Ta8Nb in I4/mmm, no. 139, neutral O interstitial, 27-site supercell by r²SCAN+rVV10 → density of states within about 0.4 eV of the Fermi level 1.080 states/eV per atom
CdSn2Se3 in I4/mmm by rev-vdW-DF2 → density of states within about 0.4 eV of the Fermi level 0.147 states/eV per atom
MoAl5 in P6322, no. 182, substitutional Sn impurity at the Mo site, 1/8 substitution by PBEsol → density of states within about 0.4 eV of the Fermi level 0.319 states/eV per atom
TiCo2Al5 in P2/m, no. 10 by r2SCAN → density of states within about 0.4 eV of the Fermi level 0.561 states/eV per atom
α-molybdenum diboride in P6/mmm, no. 191, substitutional Br impurity at the B site, 1/16 substitution by PBEsol → density of states within about 0.4 eV of the Fermi level 0.412 states/eV per atom
Pd2Ag5 in P-1 by HISS → density of states within about 0.4 eV of the Fermi level 0.204 states/eV per atom
Ni2AgIn in P-6m2, Zn substituting for In (9-fold site), 1 in 9 by PBEsol → density of states within about 0.4 eV of the Fermi level 0.975 states/eV per atom
HfNb5Mn4Ru2 in I4mm, no. 107, far configuration by LDA → density of states within about 0.4 eV of the Fermi level 0.732 states/eV per atom
ZnCrNiO4 in Imma, no. 74, substitutional F impurity at the O site (next to 1 Cr, 2 Ni and 1 Zn), 1/16 substitution by HSE06 (remark: doubtful: the cell isn't fully relaxed) → density of states within about 0.4 eV of the Fermi level 0.101 states/eV per atom, spin polarisation near the Fermi level 100 %, net spin moment of the cell 17 μB, largest spin moment on one atom 2.592 μB
La9In3N2 in P-3m1, no. 164, substitutional C impurity at the N site, 1/4 substitution by r2SCAN → density of states within about 0.4 eV of the Fermi level 0.794 states/eV per atom
MgYPd5AsP in P4mm by HSE06 → density of states within about 0.4 eV of the Fermi level 0.184 states/eV per atom
Sc5CCl8 in C2/m, no. 12, substitutional I impurity at the Cl site (site 2 of 4), 1/16 substitution by r²SCAN+SOC → density of states within about 0.4 eV of the Fermi level 0.344 states/eV per atom
MAX-phase Ti2GaC, substitutional Tl impurity at the Ga site, 1/8 substitution by LDA → density of states within about 0.4 eV of the Fermi level 0.393 states/eV per atom
Mg6AuBi2 in P-62m, no. 189 by vdW-DF-C09 → density of states within about 0.4 eV of the Fermi level 0.262 states/eV per atom
Pt7Pd in Fm-3m, Au substituting for Pt (next to 12 Pt), 1 in 28 by MS-B86bl → density of states within about 0.4 eV of the Fermi level 1.501 states/eV per atom
TiRhCo2 in P4/mmm, Ir substituting for Rh, 1 in 8 by PBEsol → density of states within about 0.4 eV of the Fermi level 1.265 states/eV per atom
TaNb2N3 in Imm2, no. 44, neutral missing N atom (site 2 of 4), 24-site supercell by PBEsol → density of states within about 0.4 eV of the Fermi level 0.294 states/eV per atom
Fe2Pt5Ni7 in P4/mmm, no. 123 by AM05 → density of states within about 0.4 eV of the Fermi level 1.333 states/eV per atom, spin polarisation near the Fermi level -37.70 %, largest spin moment on one atom 2.723 μB
V6Cr5Al in C2/m, no. 12, substitutional Ti impurity at the vanadium site (next to 1 Al, 7 Cr and 6 V), 1/12 substitution by r2SCAN → density of states within about 0.4 eV of the Fermi level 0.942 states/eV per atom
ordered VW0.5Mo0.5Si4 in P2/m, no. 10 by HSE12s+SOC → density of states within about 0.4 eV of the Fermi level 0.267 states/eV per atom
NbRh2Al3 in P4/mmm, Zn substituting for Al (8-fold site), 1 in 12 by HSE06 → density of states within about 0.4 eV of the Fermi level 0.250 states/eV per atom
Ti3WMo2B4 in Amm2 by r²SCAN-L → density of states within about 0.4 eV of the Fermi level 0.372 states/eV per atom
CaF2-type platinum dialuminide, substitutional Cr impurity at the Pt site, 1/8 substitution by HSEsol → density of states within about 0.4 eV of the Fermi level 0.357 states/eV per atom, spin polarisation near the Fermi level -4.73 %, net spin moment of the cell 5.185 μB, largest spin moment on one atom 4.028 μB
CoNiCuAl2 in P3m1, no. 156, neutral Co interstitial, 30-site supercell by r²SCAN+rVV10 → density of states within about 0.4 eV of the Fermi level 0.582 states/eV per atom